According to DFT-r2SCAN, SrPbTi2O6 (I4mm, #107) has a calculated minimum direct energy gap of 2.451 eV.
According to GLLB-SC, K2PtSeS (Pmmm) (-1.6% biaxial strain in the (001) plane) has a calculated minimum direct energy gap of 2.566 eV.
According to HSE06@PBE, ZrSi7C8 (P3m1, #156) has a calculated minimum direct energy gap of 1.413 eV.
According to DFT-PBE, titanium orthosilicate (P-3m1, #164) (same cell size and shape as GeSiO4) has a calculated minimum direct energy gap of 3.773 eV.